Within PET-OMat-S (machine-learned potential), Ta4Co3Ir3Al6 (space group Fmm2) (Fmm2 order with 75% unlike pairs) is found to have a heat of formation of -0.36 eV per atom. Within PET-OMat-S (machine-learned potential), Ti8Fe6CoIr (space group I4/mmm, No. 139) is found to have an elastic constant C44 of 76.12 GPa, a ν_H of 0.309, a polycrystalline longitudinal elastic wave velocity v_l of 6.131 km/s, a transverse wave speed c_T in a polycrystalline solid of 3.220 km/s and a Debye temperature from elastic constants of 452.8 K. UV2 (space group Fd-3m) (+3% uniaxial strain along [001]) was studied in N12, where its cell volume per atom equals 16.0 Å³ per atom. Fe3Mn (space group P2/m) was studied in DFT-PBEsol, where its cell volume per atom equals 10.9 Å³ per atom. Within DFT-PBEsol, Re2IrNi3Ga2 (space group P-4m2) is found to have a density of states within about 0.2 eV of the Fermi energy of 0.992 states/eV per atom, a Voigt–Reuss–Hill shear modulus of 68.25 GPa, a VRH Young's modulus of 188.2 GPa, an elastic constant C11 of 302.4 GPa, an elastic constant C12 of 249.6 GPa and an elastic constant C13 of 223.2 GPa. Within PBEsol+DMFT, Zr2V2C3N (space group R-3m, No. 166) (on the lattice of Ti2V2C3N) is found to have a calculated VBM–CBM gap of 0.00 eV. Within hybrid DFT (HSE06), Y3ScO6 (space group R-3, No. 148) (at 8 GPa) is found to have a lattice parameter a of 9.293 Å, a c of 10.75 Å, a calculated density of 5.053 g/cc, an average nearest-neighbor distance of 2.117 Å, a minimum first-shell distance around Sc of 2.072 Å and a longest Sc–X distance (X = first-shell neighbor) of 2.108 Å. Fe7InCN (space group F-43m) was studied in HISS, where its calculated VBM–CBM gap equals 0.00 eV. Within DFT (r2SCAN), Sr4Ca4Mg3Ag (space group P1, No. 1) is found to have a calculated VBM–CBM gap of 0.00 eV. Within hybrid DFT (HSE06), B5AlN4P2 (space group R3, No. 146) (remark: doubtful: it includes the strain energy of another functional's geometry) is found to have a heat of formation of -0.63 eV per atom. Within rev-vdW-DF2, TeBr (space group C2/m, No. 12) (+1.12% shear strain between [010] and [100]) is found to have a strain energy of 0.177 meV/atom and a τ_shear of 0.151 GPa. Within DFT (r2SCAN), Hg3AlSn4 (space group Cmmm, No. 65) (on the lattice of In3AlSn4) (remark: doubtful) is found to have a density of states within about 0.2 eV of the Fermi energy of 0.439 states/eV per atom. Within PET-OMat-S (machine-learned potential), Pb2BiInS5 (space group Cmc2_1, No. 36) (remark: doubtful: it relaxed to a cell whose proportions differ from the given one's by over 8%) is found to have a Voigt–Reuss–Hill shear modulus of 10.18 GPa, a VRH Young's modulus of 26.46 GPa, a ν_H of 0.300, a polycrystalline longitudinal elastic wave velocity v_l of 2.384 km/s, a transverse wave speed c_T in a polycrystalline solid of 1.274 km/s and a Debye temperature from elastic constants of 142.2 K. BaCa3Pd6Cu2 (space group R3m, No. 160) was studied in hybrid DFT (HSE06), where its heat of formation equals -0.66 eV per atom. Within optPBE-vdW, Y2Zr2S7 (space group C2/m, No. 12) is found to have an orientationally averaged effective hole mass (harmonic average) of 0.701 m_e. Within DFT (LDA), Y2MnNi4As3 (space group P-4m2, No. 115) (on the lattice of Y2MnNi4P3) is found to have a magnetic moment per atom of 0.29 μ_B/atom. Within DFT (r2SCAN), Y2InGa2As5 (space group I4mm, No. 107) is found to have a heat of formation of -0.68 eV per atom. Within r2SCAN+D3(BJ), ZrSeTe (space group P1, No. 1) is found to have a density of states within about 0.4 eV of the Fermi energy of 0.156 states/eV per atom. ReSTe (space group F-43m, No. 216) (+1.5% uniaxial strain along [110]) was studied in SCAN0, where its calculated VBM–CBM gap equals 1.14 eV. Within hybrid DFT (HSE06), Pd3Cu2In2 (space group R-3m, No. 166) (-1% biaxial strain in the (0001) plane) is found to have a calculated VBM–CBM gap of 0.00 eV. Within DFT (LDA), BaZrN2 (space group R-3m) (-1.6% biaxial strain in the (10-10) plane) (remark: doubtful: the average over energy may be far from the value at the Fermi level itself, and can even change the other way) is found to have a density of states within about 0.2 eV of the Fermi energy of 0.174 states/eV per atom. CaMn2P2 (space group I4/mmm, No. 139) (-0.5% biaxial strain in the (001) plane) was studied in DFT-PBEsol, where its lattice strain perpendicular to the (001) planes equals 0.570 %. C14H8S2 (space group P2_1/c, No. 14) was studied in r2SCAN+D4, where its orientationally averaged effective hole mass (harmonic average) equals 3.030 m_e. Ti5Ni3 (space group Im-3m) was studied in HSE12s, where its frequency of the lowest Γ-point optical mode (negative values denote imaginary frequencies) equals -111.5 cm⁻¹. Within DFT-PBEsol, CuAl2S3I (space group Cm) is found to have a heat of formation of -0.86 eV per atom. Co2Sn3 (space group P-4c2, No. 116) (+2% biaxial strain in the (001) plane) was studied in MACE-MPA-0 (machine-learned potential), where its cell volume per atom equals 18.4 Å³ per atom. Within PBEsol+DMFT, CrRuFe2 (space group P4/mmm, No. 123) is found to have a maximum PM-phase persistent d-shell moment of 0.692 μB, a maximum instantaneous local moment of a d shell of 2.060 μB and a ratio of the quasiparticle effective mass to the band mass of 1.764. Within r2SCAN+rVV10, C4H16B5NO11 (space group P1) (+1.5% biaxial strain in the (001) plane, other dimensions held) (remark: doubtful: the cell isn't fully relaxed) is found to have a m_e* of 0.71 m_e. Within hybrid DFT (HSE06), RbGdSeS (space group P2/m, No. 10) (on the lattice of CsGdSeS) is found to have a calculated VBM–CBM gap of 2.65 eV. α-P3N5 (space group C2/c) was studied in vdW-DF-C09 (remark: doubtful: it includes the strain energy of another functional's geometry), where its heat of formation equals -0.39 eV per atom. Experimentally, P3N5 (phase not stated) has a formation enthalpy of -298 kJ/mol. Within MACE-MPA-0 (machine-learned potential), ReCoIn (space group I4mm) (remark: without LO-TO splitting) is found to have a highest optical phonon frequency at Γ of 185 cm⁻¹. Within DFT (r2SCAN), MnCr2Co3 (space group C2/m, No. 12) (on the lattice of MnPt2Co3) is found to have a density of states within about 0.2 eV of the Fermi energy of 1.038 states/eV per atom, a spin polarisation of the electronic states near the Fermi level of 55.66 % and a highest spin moment of any atom of 3.872 μB.